Computed values

Task: estimate the r2SCAN result for Mg₂ZrRh₂ (Cmmm).
Answer: Drude plasma frequency 3.70 eV, rms Fermi velocity ⟨v_F²⟩^(1/2) 4.88 ×10⁵ m/s, ρ0λ product 19.2 ×10⁻¹⁶ Ω m², ωp,min 2.73 eV, highest plasma frequency ωp in any direction 4.67 eV and product of bulk resistivity and mean free path (ρ0λ) along the optimal axis 12.4 ×10⁻¹⁶ Ω m²